Task: estimate the r²SCAN+rVV10 result for Rb2Te [P-3m1].
Answer: E_form -1.07 eV per atom

Q: What does r²SCAN give for Cr2AlY2F15 [Pba2]?
A: The E_form is -3.75 eV per atom.

Q: What does r²SCAN give for Zr4As5 [P-3m1]?
A: The E_form is -1.10 eV per atom.

Q: What does r²SCAN+U give for FeO [Immm]?
A: The E_form is -1.41 eV per atom.
Measurements on FeO (Fm-3m) find a formation enthalpy of -271.9 kJ/mol, or -1.409 eV/atom (298 K).

Q: What does r²SCAN+rVV10 give for LiBa2Th2ONF8 [I-4m2]?
A: The E_form is -3.97 eV per atom.

Task: estimate the r²SCANh result for RhScTe [F-43m].
Answer: E_form -1.31 eV per atom

Q: What does r²SCAN give for Sc12V8C19 [R-3m]?
A: The E_form is -0.64 eV per atom.

Q: What does r²SCAN give for Li17Si12 [I-43m]?
A: The E_form is -0.23 eV per atom.

Q: What does r²SCAN give for ZrAs2 [I4/mcm]?
A: The E_form is -0.93 eV per atom.

Task: estimate the r²SCAN+rVV10 result for Al3Cd2S6 [I-43m].
Answer: E_form -0.91 eV per atom

Task: estimate the r²SCAN result for WZnN2 [R3m].
Answer: E_form -0.43 eV per atom

Task: estimate the rev-vdW-DF2 result for GaSbO3 [R-3].
Answer: E_form -1.64 eV per atom

Q: What does r²SCAN+rVV10 give for Bi2Cd [Pnnm]?
A: The E_form is 0.08 eV per atom.

Q: What does r²SCAN+rVV10 give for ZnLi2Se2 [Pmm2]?
A: The E_form is -1.16 eV per atom.

Q: What does r²SCAN+D4 give for Hg3Bi2Sb2 [R-3m]?
A: The E_form is 0.03 eV per atom.

Q: What does HSE06 give for Gd2TiO5 [P21/c]?
A: The E_form is -3.47 eV per atom.

Q: What does r²SCAN+U+rVV10 give for Cr4Fe2O15 [P1]?
A: The E_form is -1.55 eV per atom.

Q: What does r²SCAN give for CuIr [C2/m]?
A: The E_form is 0.03 eV per atom.

Q: What does HSE06 give for Mn2Nd2Ca2O9 [P2_1/c]?
A: The E_form is -2.69 eV per atom.

Q: What does r²SCAN give for Ga3Pt4Ge4 [R3m]?
A: The E_form is -0.42 eV per atom.

Q: What does r²SCAN+rVV10 give for Fe3Se7 [P2_1/c] (NSP calculation)?
A: The E_form is -0.28 eV per atom.

Q: What does r²SCAN give for Be4CdTe5 [I-4m2]?
A: The E_form is -0.45 eV per atom.

Task: estimate the r²SCAN+rVV10 result for CdI2-type GeS2.
Answer: E_form -0.29 eV per atom
As measured, GeS2 (phase not stated) has a formation enthalpy of -0.4332 eV/atom (298 K).

Q: What does HSEsol give for Bi8Ba8HCl39 [P2]?
A: The E_form is -1.69 eV per atom.